ScMnFeGe2 [I-4m2] by r²SCAN -> magnetic moment per atom 1.03 μB/atom